Computed values

r2SCAN meta-GGA gives PrMgGa3 in Cmcm a density of 5.69 g/cm³, an energy above competing phases of 5 meV/atom and a states at Fermi level of 0.42 per eV per atom.
r2SCAN, with independent particles gives La4Co2Sn5 in C2/m (gap: HSE06, wavelength: 365, period: 100, width: 30, height: 150) a film's refractive index n at 365 nm of 2.48 and a film's extinction coefficient k at 365 nm of 2.56.
HSE06 hybrid DFT predicts that Cr5(PO4)4 in P-1 has a free path beyond which half of the heat is carried at 300 K by the Boltzmann equation in HSE06 of 34.2 nm and a share of the heat-carrying phonons' scattering that is by four-phonon collisions at 300 K by the Boltzmann equation in HSE06 of 15.9 %.
r2SCAN meta-GGA gives ScHf₂Sb in I-4 a volume of 23 Å³/atom.